First-principles data

crystal & symmetry & functional & activation barrier E_a for dissociating gaseous H2O on the surface, calculated with the RPBE functional [eV] & H2O dissociation TS energy (RPBE) [eV] & final-state energy E_FS for H2O dissociation (adjacent fragments, RPBE) [eV] \\
\hline
(11-20)-oriented NiAs-type BiPt surface & P6_3/mmc & RPBE & 1.11 & 1.11 & 0.45 \\